First-principles data

Compound, Space group, Case, Method, Remark, Magnetization M [Bohr magnetons per atom]
TlNiAlF6, P312, "+3.6% biaxial strain in the (0001) plane, other dimensions held", mTASK, -, 0.2
CaCrRh2, No. 123, at a pressure of 6 GPa, HSE06, -, 0.7
ZrMnTe4, No. 164, -, r2SCAN+rVV10, -, 0.5
RbCrS2, No. 15, at the lattice parameters of RbCrSe2, HSE06, doubtful: it relaxed to a cell whose proportions differ from the given one's by over 8%, 0.0
CaFe2O4-type CaV2O4, -, -, MS-PBEl, -, 0.6
Ti3Cu, Pm-3m, on the lattice of Zr3Cu, PBEsol, -, 0.1
TiAlO3, No. 62, -, SCAN, -, 0.2
D019 Fe3Ga, -, parallel spin alignment, WC, -, 1.6
V2ReS3Se3, No. 8, -, rVV10, -, 0.1
Ba3V2O6, I4/mmm, -, LDA, -, 0.3
NiCrF5, No. 15, -, PBEsol, -, 0.7
Cu4O3, No. 141, "(110) biaxial strain, ε∥ = -2.4%, ε⊥ = 0", HSE06, -, 0.3
RuNi2Pt2Pd, I-4m2, -, r²SCAN, doubtful, 0.3
O'3-sodium nickel dioxide, No. 12, -1.5% (001) biaxial strain, LDA+U, -, 0.2
HfTi2Cr2N5, No. 160, +2.4% (0001) biaxial strain, optB86b-vdW, -, 0.5
VS (vanadium(II) sulfide), No. 225, -, vdW-DF-cx, not the ground state, 1.4
MnSeO4 (manganese(II) selenate), No. 63, -, LDA, -, 0.8
Ti2Mn2Rh2AlGe, No. 115, -, r²SCAN, -, 0.1
MoAu4, C2/m, "+2% biaxial strain in the (010) plane, other dimensions held", rMS-RPBEl, -, 0.0
CoRu2Sb, No. 225, "(111) biaxial strain, ε∥ = +3%, ε⊥ = 0", rVV10, -, 0.7
V4O9, No. 62, uniaxial strain ∥ [010]: +1%, r²SCAN, -, 0.2
MnTe2 (manganese ditelluride), No. 186, -, LDA, -, 1.0
Fr2CuF5, P4/mmm, -, r²SCAN, -, 0.2
CrCo2, No. 62, at the lattice parameters of CrRh2, r²SCAN, -, 2.3